Calculated properties

When antimony-121 Mössbauer spectra of orthorhombic Ca₂Au₃Sb (Pmm2, orthorhombic) is calculated with r2SCAN, the antimony isomer shift referenced to InSb is 0.08 mm/s, the Mössbauer quadrupole coupling of antimony is 6.12 mm/s, the zz component of the Sb electric-field-gradient tensor in its principal axis system is -13.9 ×10²¹ V/m² and the EFG asymmetry (Sb) is 0.93.
We ran r2SCAN on antimony-121 Mössbauer spectra of rhombohedral V₂CSb (R3̄m, rhombohedral) and found that its antimony isomer shift referenced to InSb is -0.19 mm/s, its Mössbauer quadrupole coupling of antimony is 11.03 mm/s, its zz component of the Sb electric-field-gradient tensor in its principal axis system is -25.2 ×10²¹ V/m² and its EFG asymmetry (Sb) is 0.00.
When antimony-121 Mössbauer spectra of half-Heusler ZrCoSb is calculated with r2SCAN, the antimony isomer shift referenced to InSb is 2.84 mm/s and the Mössbauer quadrupole coupling of antimony is 0.00 mm/s.
When antimony-121 Mössbauer spectra of rhombohedral La₃Mn₂Sb₃O₁₄ (R3̄m, rhombohedral) is calculated with r2SCAN, the antimony isomer shift referenced to InSb is 7.84 mm/s, the Mössbauer quadrupole coupling of antimony is 6.64 mm/s, the zz component of the Sb electric-field-gradient tensor in its principal axis system is -15.1 ×10²¹ V/m² and the EFG asymmetry (Sb) is 0.01.
We ran r2SCAN+rVV10 on antimony-121 Mössbauer spectra of orthorhombic Ag₂SbTe₂Se (Cmc2₁, orthorhombic) and found that its antimony isomer shift referenced to InSb is -4.27 mm/s, its Mössbauer quadrupole coupling of antimony is 6.84 mm/s, its zz component of the Sb electric-field-gradient tensor in its principal axis system is -15.6 ×10²¹ V/m² and its EFG asymmetry (Sb) is 0.06.
We ran r2SCAN+rVV10 on antimony-121 Mössbauer spectra of tetragonal La₂CoGaSb (P4/mmm, tetragonal) and found that its antimony isomer shift referenced to InSb is 0.84 mm/s, its Mössbauer quadrupole coupling of antimony is 2.17 mm/s, its zz component of the Sb electric-field-gradient tensor in its principal axis system is -4.95 ×10²¹ V/m² and its EFG asymmetry (Sb) is 0.00.
We ran r2SCAN+rVV10 on antimony-121 Mössbauer spectra of trigonal SrMg₂Sb₂ (P3̄m1, trigonal) and found that its antimony isomer shift referenced to InSb is 1.60 mm/s, its Mössbauer quadrupole coupling of antimony is -0.08 mm/s, its zz component of the Sb electric-field-gradient tensor in its principal axis system is 0.181 ×10²¹ V/m² and its EFG asymmetry (Sb) is 0.00.
We ran r2SCAN on antimony-121 Mössbauer spectra of cubic PdCu₄Sb (F4̄3m, cubic) and found that its antimony isomer shift referenced to InSb is -0.70 mm/s and its Mössbauer quadrupole coupling of antimony is 0.00 mm/s.
We ran r2SCAN on antimony-121 Mössbauer spectra of monoclinic Pd₄AuSb (C2/m, monoclinic) and found that its antimony isomer shift referenced to InSb is 0.85 mm/s, its Mössbauer quadrupole coupling of antimony is -4.80 mm/s, its zz component of the Sb electric-field-gradient tensor in its principal axis system is 11.0 ×10²¹ V/m² and its EFG asymmetry (Sb) is 0.22.
When antimony-121 Mössbauer spectra of tetragonal NaMgSb (P4/nmm, tetragonal) is calculated with r2SCAN+rVV10, the antimony isomer shift referenced to InSb is 1.17 mm/s, the Mössbauer quadrupole coupling of antimony is -0.53 mm/s, the zz component of the Sb electric-field-gradient tensor in its principal axis system is 1.21 ×10²¹ V/m² and the EFG asymmetry (Sb) is 0.00.
When antimony-121 Mössbauer spectra of monoclinic CuSnSbSe₃ (P2₁/m, monoclinic) is calculated with r2SCAN+rVV10, the antimony isomer shift referenced to InSb is -7.10 mm/s, the Mössbauer quadrupole coupling of antimony is 1.04 mm/s, the zz component of the Sb electric-field-gradient tensor in its principal axis system is -2.38 ×10²¹ V/m² and the EFG asymmetry (Sb) is 0.78.
When the 121Sb Mössbauer spectrum of SmMo2SbO9 (C2/c) is calculated with r2SCAN, the antimony isomer shift referenced to InSb is -3.77 mm/s, the Mössbauer quadrupole coupling of antimony is 17.54 mm/s, the zz component of the Sb electric-field-gradient tensor in its principal axis system is -40.0 ×10²¹ V/m² and the EFG asymmetry (Sb) is 0.04.
We ran r2SCAN+rVV10 on antimony-121 Mössbauer spectra of monoclinic Tl₅SbSe₆ (C2/m, monoclinic) and found that its antimony isomer shift referenced to InSb is -7.37 mm/s, its Mössbauer quadrupole coupling of antimony is -0.67 mm/s, its zz component of the Sb electric-field-gradient tensor in its principal axis system is 1.53 ×10²¹ V/m² and its EFG asymmetry (Sb) is 0.03.
When the 121Sb Mössbauer spectrum of La2Au4Ge3Sb (P-4m2) is calculated with r2SCAN, the antimony isomer shift referenced to InSb is -1.08 mm/s, the Mössbauer quadrupole coupling of antimony is 6.18 mm/s, the zz component of the Sb electric-field-gradient tensor in its principal axis system is -14.1 ×10²¹ V/m² and the EFG asymmetry (Sb) is 0.00.
We ran r2SCAN on antimony-121 Mössbauer spectra of rhombohedral Sr₂LuSbO₆ (R3̄, rhombohedral) and found that its antimony isomer shift referenced to InSb is 8.52 mm/s, its Mössbauer quadrupole coupling of antimony is -0.22 mm/s, its zz component of the Sb electric-field-gradient tensor in its principal axis system is 0.51 ×10²¹ V/m² and its EFG asymmetry (Sb) is 0.00.
We ran r2SCAN on antimony-121 Mössbauer spectra of triclinic AgSb (P1̄, triclinic) and found that its antimony isomer shift referenced to InSb is -1.99 mm/s, its Mössbauer quadrupole coupling of antimony is 4.81 mm/s, its zz component of the Sb electric-field-gradient tensor in its principal axis system is -11.0 ×10²¹ V/m² and its EFG asymmetry (Sb) is 0.19.
We ran r2SCAN on the 121Sb Mössbauer spectrum of Ba2Au3Sn4Sb (P-4m2) and found that its antimony isomer shift referenced to InSb is -1.93 mm/s, its Mössbauer quadrupole coupling of antimony is 7.93 mm/s, its zz component of the Sb electric-field-gradient tensor in its principal axis system is -18.1 ×10²¹ V/m² and its EFG asymmetry (Sb) is 0.00.
When antimony-121 Mössbauer spectra of monoclinic SbH₄PO₄F₆ (C2/c, monoclinic) is calculated with r2SCAN+rVV10, the antimony isomer shift referenced to InSb is 10.07 mm/s, the Mössbauer quadrupole coupling of antimony is -1.69 mm/s, the zz component of the Sb electric-field-gradient tensor in its principal axis system is 3.86 ×10²¹ V/m² and the EFG asymmetry (Sb) is 0.17.
When antimony-121 Mössbauer spectra of hexagonal Sc₆RhSb₂ (P6̄2m, hexagonal) is calculated with r2SCAN, the antimony isomer shift referenced to InSb is 1.81 mm/s, the Mössbauer quadrupole coupling of antimony is 0.45 mm/s, the zz component of the Sb electric-field-gradient tensor in its principal axis system is -1.02 ×10²¹ V/m² and the EFG asymmetry (Sb) is 0.00.
We ran r2SCAN+rVV10 on antimony-121 Mössbauer spectra of orthorhombic CoSbTe₃ (Pnma, orthorhombic) and found that its antimony isomer shift referenced to InSb is -4.61 mm/s, its Mössbauer quadrupole coupling of antimony is 6.54 mm/s, its zz component of the Sb electric-field-gradient tensor in its principal axis system is -14.9 ×10²¹ V/m² and its EFG asymmetry (Sb) is 0.42.
When antimony-121 Mössbauer spectra of trigonal SrVSbO₆ (P3̄1c, trigonal) is calculated with r2SCAN, the antimony isomer shift referenced to InSb is 7.80 mm/s, the Mössbauer quadrupole coupling of antimony is -0.77 mm/s, the zz component of the Sb electric-field-gradient tensor in its principal axis system is 1.75 ×10²¹ V/m² and the EFG asymmetry (Sb) is 0.00.
We ran r2SCAN on antimony-121 Mössbauer spectra of cubic SnSbF₆ (Fm3̄m, cubic) and found that its antimony isomer shift referenced to InSb is -11.27 mm/s and its Mössbauer quadrupole coupling of antimony is 0.00 mm/s.
When antimony-121 Mössbauer spectra of monoclinic Y₆SbAs₃Se₂ (C2/m, monoclinic) is calculated with r2SCAN+rVV10, the antimony isomer shift referenced to InSb is 1.59 mm/s, the Mössbauer quadrupole coupling of antimony is -0.75 mm/s, the zz component of the Sb electric-field-gradient tensor in its principal axis system is 1.71 ×10²¹ V/m² and the EFG asymmetry (Sb) is 0.22.
We ran r2SCAN+rVV10 on antimony-121 Mössbauer spectra of trigonal TlCoSbCl₆ (P312, trigonal) and found that its antimony isomer shift referenced to InSb is -10.72 mm/s, its Mössbauer quadrupole coupling of antimony is -0.67 mm/s, its zz component of the Sb electric-field-gradient tensor in its principal axis system is 1.53 ×10²¹ V/m² and its EFG asymmetry (Sb) is 0.00.